Calculations on MoVN (P4/nmm, no. 129) (with the lattice vectors of NbMoN) with DFT (PBEsol) yield a lowest optical phonon at the zone centre (negative if imaginary) of 111.3 cm⁻¹.
With MACE-MPA-0 (machine-learned potential), we obtain for TiMgO3 (Cmcm, no. 63) (with the lattice vectors of MgSiO3) a lowest optical phonon at the zone centre (negative if imaginary) of 14.68 cm⁻¹.
Calculations on ZnSnSbBi (R3m, no. 160) with DFT (r2SCAN) (remark: metallic, and in good metals electrons carry most of the heat; the lattice part leaves out scattering by electrons, so may be too high) yield a lowest optical phonon at the zone centre (negative if imaginary) of 30.79 cm⁻¹, a mean lattice thermal conductivity at 300 K of 7.056 W/(m K), a lattice thermal conductivity across the c axis at 300 K of 7.891 W/(m K), a lattice thermal conductivity along the c axis at 300 K of 5.387 W/(m K) and a mean lattice thermal conductivity at 300 K with a single isotope of each element of 7.136 W/(m K).
Calculations on YAsSe4 (P-1, no. 2) (under 0.5 GPa) with rVV10 yield a lowest optical phonon at the zone centre (negative if imaginary) of 45.53 cm⁻¹.
With MACE-MPA-0 (machine-learned potential), we obtain for ordered Si0.5Ge0.5O2 (P1, no. 1) a lowest optical phonon at the zone centre (negative if imaginary) of 56.32 cm⁻¹.
Calculations on Sn3SeS5 (P3m1) with r2SCAN+D3(BJ) yield a lowest optical phonon at the zone centre (negative if imaginary) of 21.33 cm⁻¹.
Calculations on MoSi2-type Au2Al (I4/mmm) with MACE-MPA-0 (machine-learned potential) yield a lowest optical phonon at the zone centre (negative if imaginary) of 84.42 cm⁻¹.
Calculations on GaLiTe2 (P-4m2, no. 115) with DFT (PBEsol) yield a lowest optical phonon at the zone centre (negative if imaginary) of 48.76 cm⁻¹, a mean lattice thermal conductivity at 300 K of 7.716 W/(m K), a lattice thermal conductivity across the c axis at 300 K of 9.861 W/(m K), a lattice thermal conductivity along the c axis at 300 K of 3.426 W/(m K) and a mean lattice thermal conductivity at 300 K with a single isotope of each element of 7.980 W/(m K).
Calculations on MgRuSn (Pmmm) (on the lattice of MgRuGa) with DFT (PBEsol) yield a lowest optical phonon at the zone centre (negative if imaginary) of 113.5 cm⁻¹.
Calculations on stannite-type CdCu2GeTe4 (under 0.5 GPa) with MACE-MPA-0+D3(BJ) (machine-learned potential) yield a lowest optical phonon at the zone centre (negative if imaginary) of 37.48 cm⁻¹.
With DFT (LDA), we obtain for Sb2S2Se (R-3m, no. 166) (remark: doubtful: it relaxed to a cell whose proportions differ from the given one's by over 8%) a lowest optical phonon at the zone centre (negative if imaginary) of 63.97 cm⁻¹.
Calculations on In3Bi2 (P-3m1) with DFT (r2SCAN) yield a lowest optical phonon at the zone centre (negative if imaginary) of 39.30 cm⁻¹.
With DFT (PBEsol), we obtain for Mo2TaTiGe2 (P4mm, no. 99) a lowest optical phonon at the zone centre (negative if imaginary) of 95.18 cm⁻¹.
Calculations on HfMgF6 (R-3, no. 148) (with the lattice vectors of MgTiF6) with PET-MAD-S 1.6 (machine-learned potential) yield a lowest optical phonon at the zone centre (negative if imaginary) of 108.9 cm⁻¹.
Calculations on PdSe2Br2Cl4 (P-1) (at 2 GPa) with r2SCAN+D3(BJ) yield a lowest optical phonon at the zone centre (negative if imaginary) of 47.96 cm⁻¹.
With DFT (PBEsol), we obtain for BiAgPb (P6_3mc, no. 186) (with the lattice vectors of CdAgBi) a lowest optical phonon at the zone centre (negative if imaginary) of 48.87 cm⁻¹.
With HSE12, we obtain for In2BC2 (I4/mmm, no. 139) a lowest optical phonon at the zone centre (negative if imaginary) of 91.56 cm⁻¹.
Calculations on PdBaF6 (Fm-3m, no. 225) with SevenNet-0 (machine-learned potential) yield a lowest optical phonon at the zone centre (negative if imaginary) of -124.5 cm⁻¹.
With DFT (PBEsol), we obtain for Sn4PtIr (P4/mmm, no. 123) (-1.6% (001) biaxial strain) a lowest optical phonon at the zone centre (negative if imaginary) of 88.52 cm⁻¹.
Calculations on rock-salt PbSe (Fm-3m) (-2.4% uniaxial strain along [111]) with hybrid DFT (HSE06) yield a lowest optical phonon at the zone centre (negative if imaginary) of 24.54 cm⁻¹.
With GAM, we obtain for PtIrLa (P-6m2, no. 187) a lowest optical phonon at the zone centre (negative if imaginary) of 78.48 cm⁻¹.
With rVV10, we obtain for Mo2ZrO8 (C2/m, no. 12) (shear strain of +2.25% between the [100] and [010] directions) a lowest optical phonon at the zone centre (negative if imaginary) of 66.39 cm⁻¹.
With rVV10, we obtain for Zr3S5Te (P3m1, no. 156) a lowest optical phonon at the zone centre (negative if imaginary) of 21.96 cm⁻¹.
With PET-OMAD-S (machine-learned potential), we obtain for CuRuHf2 (Fm-3m, no. 225) (-0.8% uniaxial strain parallel to [110]) a lowest optical phonon at the zone centre (negative if imaginary) of 95.76 cm⁻¹.